DFT results

HBr on α-cristobalite SiO$_{2}$(101) with 2.4 trimethylsiloxy and 2.4 OH groups per nm², molecularly adsorbed at 0.61 per nm²; ωB97M-V//r²SCAN+rVV10 (remark: not checked against measurements; one of several forms of this termination); adsorption energy (negative if bound) -0.42 eV
Mo(NtBu)2(NMe2)2 adsorbed on Si(100)-(2×1), with one H on each dimer atom, molecularly adsorbed at 0.42 per nm²; HSE06-D3//r²SCAN+rVV10 (remark: not checked against measurements); adsorption energy (negative if bound) -0.85 eV
atomic Cl adsorbed on hydroxylated bixbyite In2O3(111), with 3.4 bridging OH per nm², coverage 0.56 per nm²; r²SCAN+rVV10 (remark: not checked against measurements; a self-trapped state could be lower; the gap nearly closes, so it's sensitive to the cell and method); adsorption energy (negative if bound) -1.56 eV; adsorption energy (against half a free Cl2 molecule) -0.25 eV
Mo(NMe2)4 adsorbed on bare TiN(100), molecularly adsorbed at 0.86 per nm²; vdW-DF2 (remark: the same calculation in r2SCAN+rVV10 missed its lab check); adsorption energy (negative if bound) -1.98 eV
H2O adsorbed on a free monolayer of WSe2, coverage 0.66 per nm², intact; RPA@PBEsol//r²SCAN+rVV10 (remark: not checked against measurements); adsorption energy (negative if bound) -0.07 eV
H2O adsorbed on Ge(100)-(2×1), with one OH and one H on each dimer, and every OH on the same side of the row, coverage 0.78 per nm², intact; r²SCAN+rVV10 (remark: not checked against measurements); adsorption energy (negative if bound) -0.71 eV
Ru(dmbd)(CO)3 adsorbed on Al-terminated RuAl(100) precovered with 14.9 Al per nm², 1.61 nm² cell, dmbd: 2,3-dimethylbutadiene; r²SCAN+rVV10//rev-vdW-DF2 (remark: the same calculation in rev-vdW-DF2 missed its lab check on clean surfaces; an adsorbed state may be short-lived; the layer is metastable); adsorption energy (negative if bound) -1.12 eV; change in adsorption energy from the clean surface (positive if weaker) 0.12 eV
Si(OMe)4 adsorbed on bare Cu(111), molecularly adsorbed at 1.14 per nm²; rev-vdW-DF2 (remark: the same calculation in r2SCAN+rVV10 missed its lab check); adsorption energy (negative if bound) -0.73 eV
RuCp2 adsorbed on amorphous InGaZnO4 with 6.9 OH per nm², molecularly adsorbed at 0.86 per nm²; rev-vdW-DF2//r²SCAN+rVV10 (remark: not checked against measurements; one small patch, and a learned potential made the glass; the surface is metastable, as it has a lower form); adsorption energy (negative if bound) -0.82 eV
Ti(OiPr)4 adsorbed on bare Mo(110), coverage 0.65 per nm², intact; vdW-DF2 (remark: the same calculation in r2SCAN+rVV10 missed its lab check); adsorption energy (negative if bound) -2.10 eV
TiCl4 adsorbed on fluorinated anatase TiO2(101), with 5.2 terminal F and 5.2 bridging F per nm², coverage 0.86 per nm², intact; r²SCAN+rVV10 (remark: not checked against measurements); adsorption energy (negative if bound) -0.39 eV
C2H2 adsorbed on fluorinated α-Al2O3(0001), with 15.3 bridging F per nm², coverage 0.73 per nm², intact; RPBE-D3//r²SCAN+rVV10 (remark: not checked against measurements); adsorption energy (negative if bound) -0.15 eV
GeH$_{4}$ on the fully Si–OH terminated 4H-SiC(0001) surface, molecularly adsorbed at 1.02 per nm²; HSE06-D3//r²SCAN+rVV10 (remark: not checked against measurements; an idealized termination); adsorption energy (negative if bound) -0.24 eV
Sn(NMe2)4 adsorbed on bare NiAl(110), coverage 1.08 per nm², intact; r²SCAN+rVV10 (remark: this method missed its lab check; partly dissociated, with a bond stretched by over 18%); adsorption energy (negative if bound) -3.33 eV
C$_{2}$H$_{2}$/Mo$_{3}$Si(110) (Si-terminated); RPBE//rev-vdW-DF2 (remark: the same calculation in rev-vdW-DF2 missed its lab check); adsorption energy (negative if bound) -1.65 eV; formation energy (against CH4(g) and H2(g)) 2.89 eV
CoCp2 adsorbed on bare Si0.5Ge0.5(100), with buckled dimers (p(2×2)), coverage 0.82 per nm², intact; RPBE-D3//r²SCAN+rVV10 (remark: the same calculation in r2SCAN+rVV10 missed its lab check; partly dissociated, with a bond stretched by over 18%; one random arrangement of the alloy); adsorption energy (negative if bound) -1.47 eV
SiH$_{2}$I$_{2}$ adsorbate on OH/NH-terminated β-Si$_{3}$N$_{4}$(0001) (6.0 OH nm⁻², 6.0 NH nm⁻²), molecularly adsorbed at 0.67 per nm²; r²SCAN+rVV10 (remark: not checked against measurements; the surface is metastable, as it has a lower form); adsorption energy (negative if bound) -0.51 eV
SiH(CH$_{3}$)$_{3}$ on Si/Ru(0001) at an Si precoverage of 11.8 atoms/nm², 1.02 nm² surface supercell; r²SCAN+rVV10//rev-vdW-DF2 (remark: the same calculation in rev-vdW-DF2 missed its lab check on clean surfaces; the surface itself rearranges; the layer rearranges into a lower form than its reference); adsorption energy (negative if bound) -0.51 eV
SiH$_{3}$(NiPr$_{2}$) adsorbed on hydroxylated monoclinic HfO$_{2}$(-111), with 2.3 terminal OH, 2.3 bridging OH and 2.3 H$_{2}$O per nm², molecularly adsorbed at 0.76 per nm²; ωB97M-V//r²SCAN+rVV10 (remark: not checked against measurements); adsorption energy (negative if bound) -0.82 eV
TiCl$_{4}$ on the unhydroxylated clean wz-ZnO(10-10) surface, molecularly adsorbed at 0.75 per nm²; r²SCAN+rVV10 (remark: not checked against measurements; at best metastable, as a reacted form is lower in r2SCAN+rVV10); adsorption energy (negative if bound) -3.33 eV
AlMe3 adsorbed on zinc-blende ZnS(110), with one H2S for each top Zn, a third of them split into SH and H, molecularly adsorbed at 0.82 per nm²; r²SCAN+rVV10 (remark: not checked against measurements; counts from the monomer, though the vapour can be largely dimers); adsorption energy (negative if bound) -0.96 eV
HF adsorbed on bare β-Mo2N(001), coverage 0.69 per nm², intact; rev-vdW-DF2 (remark: the same calculation in r2SCAN+rVV10 missed its lab check; the surface is metastable, as it has a lower form); adsorption energy (negative if bound) -0.44 eV
adsorbed SiH$_{2}$Cl$_{2}$ on the silicon-terminated (111) surface of C54-phase TiSi$_{2}$ already bearing 8.8 bromine adatoms per square nanometer, 1.36 nm² surface supercell; RPBE//rev-vdW-DF2 (remark: the same calculation in rev-vdW-DF2 missed its lab check on clean surfaces; the surface itself rearranges; the layer rearranges into a lower form than its reference; the search may have missed a lower arrangement of the layer; may include a further rebuilding of the surface; the layer is metastable); adsorption energy (negative if bound) 0.15 eV
BuOH adsorbed on Co(0001), with a full layer of H in fcc hollows, molecularly adsorbed at 1.19 per nm²; rev-vdW-DF2 (remark: not checked against measurements); adsorption energy (negative if bound) -0.45 eV
acetylacetone (enol) adsorbed on bare cubic TaN(100), distorted, molecularly adsorbed at 0.65 per nm²; RPA@PBEsol//r²SCAN+rVV10 (remark: not checked against measurements; the thin slab distorts; the surface is metastable, as it has a lower form; at best metastable, as a reacted form is lower in r2SCAN+rVV10); adsorption energy (negative if bound) -3.14 eV
SiH2I2 adsorbed on bare InP(110), coverage 0.68 per nm², intact; rev-vdW-DF2//r²SCAN+rVV10 (remark: the same calculation in r2SCAN+rVV10 missed its lab check; at best metastable, as a reacted form is lower in r2SCAN+rVV10); adsorption energy (negative if bound) -0.83 eV
SiI$_{3}$N(C(CH$_{3}$)(NCH(CH$_{3}$)$_{2}$))(CH(CH$_{3}$)$_{2}$) surface species on (110)-oriented, Co/Si-terminated CoSi$_{2}$; rev-vdW-DF2 (remark: this method missed its lab check; a lower, chelated state may have been missed); adsorption energy (negative if bound) -0.86 eV; formation energy (against CH4(g), NH3(g), SiH4(g), HI(g) and H2(g)) 3.23 eV
Si2H6 adsorbed on Si-terminated NiSi2(111) precovered with 3.3 acac per nm², 1.54 nm² cell, acac: acetylacetonate; optB88-vdW//rev-vdW-DF2 (remark: the same calculation in rev-vdW-DF2 missed its lab check on clean surfaces); adsorption energy (negative if bound) -0.45 eV
WF$_{6}$ on H-terminated diamond(100)-(2×1), one H per dimer atom, molecularly adsorbed at 0.99 per nm²; rev-vdW-DF2//r²SCAN+rVV10 (remark: not checked against measurements; the gap nearly closes, so it's sensitive to the cell and method); adsorption energy (negative if bound) -0.25 eV
atomic H adsorbed on fluorinated monoclinic ZrO2(001), with 7.5 bridging F per nm², coverage of 0.93 nm⁻²; HSE06-D3//r²SCAN+rVV10 (remark: not checked against measurements); adsorption energy (negative if bound) -1.11 eV; adsorption energy (against half a free H2 molecule) 1.15 eV
Al(N(CH3)2)3 adsorbed on Al-terminated θ-CuAl2(001); r²SCAN+rVV10//rev-vdW-DF2 (remark: the same calculation in rev-vdW-DF2 missed its lab check); adsorption energy (negative if bound) -2.92 eV; formation energy (against Al(s), CH4(g), NH3(g) and H2(g)) 2.80 eV
NH3 adsorbed on Si-terminated ZrSi2(021) (axes c < a < b); rev-vdW-DF2 (remark: this method missed its lab check); adsorption energy (negative if bound) -0.96 eV